Calculated properties

With an independent-particle absorption spectrum (r2SCAN, shifted to HSE06's gap), we obtain for langasite-type TaAl3Sr3Si2O14 (gap: HSE06, wavelength: 470, thickness: 500) a calculated height of the onset of absorption above the band gap of 0.05 eV, a refractive index at 470 nm of 1.75 and a birefringence at 470 nm of 0.020.

Calculations on Ni5Li2Si [P4/mmm] with r²SCAN yield an energy of formation of -0.13 eV/atom.

With r2SCAN+rVV10, we obtain for Mn2FeO5 [Cmcm] an energy of formation of -1.94 eV/atom.

With r2SCAN+rVV10, we obtain for AlDyCO [R-3m] a density of 6.95 g/cm³ and an energy above competing phases of 49 meV/atom.

With HSE, we obtain for gadolinium oxynitrate (GdO(NO3)) [P-42_1m] a largest atomic moment of 6.87 μB, a magnetisation of 0.00 T and a lead of parallel spins over the best other order of -3 meV per magnetic atom.

Calculations on Mn2CrO6 [P-31m] with r²SCAN yield an energy of formation of -2.01 eV/atom.

Calculations on fresnoite-type V3K2O8 with Slack's formula on r2SCAN+U's elastic constants yield a lattice thermal conductivity at 300 K by Slack's formula of 0.8 W/(m K).

Calculations on MoVCrO7 [P-1] with r2SCAN+U yield a free path beyond which half of the heat is carried at 300 K by the Boltzmann equation in r2SCAN+U of 5.8 nm, a share of the heat-carrying phonons' scattering that is by four-phonon collisions at 300 K by the Boltzmann equation in r2SCAN+U of 28.5 % and a rise in the lattice thermal conductivity in r2SCAN+U at 300 K with one isotope of each element of 0.34 %.